Simulation summary

Formula	Space group	System	Method	Remark	Result
TaPd9Sb2	P4/mmm	-	hybrid DFT (HSE06)	-	density of states within about 0.4 eV of the Fermi energy 0.393 states/eV per atom
SrMgZn₂Ge₂	-	(112̄0) thin film, thickness ≈ 9 Å, indices referred to the ordered cell, Ag substituted for the outermost Zn	DFT-PBEsol	-	density of states within about 0.2 eV of the Fermi energy 0.444 states/eV per atom
PdIn2	Fm-3m	(111) surface, 18.3 Å film	MACE-MPA-0 (machine-learned potential)	-	surface energy γ 0.61 J m⁻²
Pd2TeSe6	P-31m	-	DFT (LDA)	doubtful: it includes the strain energy of another functional's geometry	ΔE_f -0.22 eV/atom
triclinic Na₂B₂Se₇	P1̄, no. 2	neutral boron vacancy, 44 atoms/cell	DD-r2SCANH	-	calculated largest energy gap near the Fermi level 1.502 eV; calculated HOMO-LUMO gap 1.502 eV; total spin magnetic moment of the cell 1 Bohr magnetons; maximum spin magnetic moment on a single atom 0.361 Bohr magnetons
monoclinic FrRbO₄ (010) surface	C2/m, no. 12	4.3 Å thick	DFT-PBEsol	-	density of states within about 0.2 eV of the Fermi energy 1.826 states/eV per atom
Sc3ZrSn2N2	P3m1	neutral N vacancy (next to 3 Sc and 3 Zr), 32-atom cell, from the pure elements	DFT (r2SCAN)	-	E_f 4.70 eV
cubic TiMnIrSn	F4̄3m, no. 216	neutral iridium on the tin site, 32 atoms/cell	PBEsol+DMFT	-	largest screened d-shell local moment in the paramagnetic phase 1.926 Bohr magnetons; largest unscreened (instantaneous) d-shell local moment 2.614 Bohr magnetons
orthorhombic HfZrNb₃MoN₆	Amm2, no. 38	-	HSE03	doubtful: it includes the strain energy of another functional's geometry	energy of mixing ΔE_mix (reference states: Hf₂Nb₃MoN₆ and Zr₂Nb₃MoN₆, both in space group Amm2) 1.481 meV atom⁻¹
tetragonal Sc₄ZrAg₅ (110) surface	P4/mmm, no. 123	7.1 Å thick	r2SCAN+D3(BJ)-ATM	-	calculated E_g 0.00 eV
monoclinic Ca₂WO₅ (001) surface	C2, no. 5	16.1 Å thick	DFT-PBEsol	-	surface energy γ 0.63 J m⁻²
tetragonal MgCdZn₂O₄	I4̄2m, no. 121	neutral magnesium on the zinc site, 32 atoms/cell	M06	-	calculated largest energy gap near the Fermi level 3.326 eV; calculated HOMO-LUMO gap 3.326 eV
rhombohedral PdPt₃Se₈	R3̄, no. 148	-	DFT (LDA)	doubtful: differences from other cells or methods may come from unequal k-meshes, smearings or other settings	VRH shear modulus G 37.40 GPa; polycrystalline Young's modulus (Hill) 102.5 GPa; C11 180.6 GPa; C12 108.7 GPa; C13 106.5 GPa; C33 181.3 GPa
trigonal TaMo₃SSe₇	P3m1, no. 156	neutral sulfur self-interstitial, 36 atoms/cell	HLE17	-	density of states within about 0.4 eV of the Fermi energy 0.321 states/eV per atom
MAX-phase Nb₂GaC	-	substitutional silicon on the gallium site, 1 of 8 replaced	r2SCAN+SOC	-	density of states within about 0.4 eV of the Fermi energy 0.393 states/eV per atom
monoclinic TaMoCo₄	C2/m, no. 12	neutral cobalt on the molybdenum site, 36 atoms/cell	r2SCAN+rVV10	-	density of states within about 0.4 eV of the Fermi energy 1.090 states/eV per atom; spin polarization around the Fermi energy -20.58 %; total spin magnetic moment of the cell 46.56 Bohr magnetons; maximum spin magnetic moment on a single atom 1.886 Bohr magnetons